* AgZn2AlTe4 (space group I-42m), temperature: 900, bands: hse06, carriers: electrons, doping: 19: r²SCAN's bands fitted to HSE06's (with spin-orbit coupling) band gap of the bands used, in HSE06 with spin-orbit coupling 1.79 eV
* tetragonal Au5HgSi (space group #123), start: r²SCAN: G₀W₀@r²SCAN lifetime of electrons at 2 eV by G0W0 12.8 fs, inelastic mean free path of electrons at 2 eV by G0W0 13.0 nm, lifetime of holes at 2 eV by G0W0 15.2 fs, inelastic mean free path of holes at 2 eV by G0W0 12.7 nm, inelastic mean free path of electrons at 5 eV by G0W0 2.7 nm
* tetragonal ordered BeGe0.5Si0.5N2 (space group #82): HSE computed band gap 4.7 eV
* hexagonal Ir6Sn5Bi (space group #189): r²SCAN density 13.71 g/cm³, energy above competing phases 30 meV/atom, cohesive energy 5.30 eV/atom, states at Fermi level 0.37 per eV per atom
* ZnGaAlGeN4 (space group Pc), (110) surface: r²SCAN (remark: may be polar) surface energy 2.0 J/m²
* rhombohedral Li3PbBi3Te7 (space group #146), temperature: 600, bands: hse06, carriers: electrons, doping: 19: strained cells' levels (r²SCAN, without spin-orbit coupling) electrons' deformation potential 1.1 eV
* orthorhombic TiTaIrPtGe2 (space group #26): HSE computed band gap 0.0 eV
* tetragonal Sn2GeO6 (space group #136): r²SCAN electronic permittivity by r2SCAN 4.13
* ScZrN2 (space group R-3m): r²SCAN+rVV10 magnetic moment 0.0 μB per atom
* Hf4Pd5Sn4 (space group P-43m): r²SCAN bulk modulus 140 GPa
* tetragonal Co3AlO6 (space group #141): r²SCAN shear modulus 98 GPa, Young's modulus 253 GPa
* trigonal Ge3Te2Cl6 (space group #147), wavelength: 555, thickness: 200: GGA-PBEsol least plasma energy over polarisations 0.00 eV, ratio of the second-greatest to the greatest of the three principal plasma energies 1, reflectance at 555 nm 22 %, plasmonic quality −ε1/ε2 at 555 nm 0.00, lightness L* 52, redness a* -4
* BaMoF8 (space group P422): HSE computed least direct gap 4.18 eV, computed band gap with spin-orbit coupling 3.94 eV
* rhombohedral Al3CrO6 (space group #146): r²SCAN+U density 4.31 g/cm³, energy above competing phases 16 meV/atom
* tetragonal Ta3Tc (space group #123), element: Tc: r²SCAN, harmonic root-mean-square displacement of Tc along one axis at 298 K by r2SCAN 0.052 Å
* orthorhombic Cs3TlHf2O6 (space group #40): r²SCAN magnetic moment 0.0 μB per atom